Q: What does r²SCAN give for Co4Pt3CuO8 [R-3m]?
A: The mixing enthalpy with respect to R-3m PtCoO2 and R-3m CuCoO2 is 9.879 meV atom⁻¹.

Q: What does OFR2 give for Cu3PtCo4O8 [R-3m] (remark: doubtful: it includes the strain energy of another functional's geometry)?
A: The mixing enthalpy with respect to R-3m PtCoO2 and R-3m CuCoO2 is 27.78 meV atom⁻¹.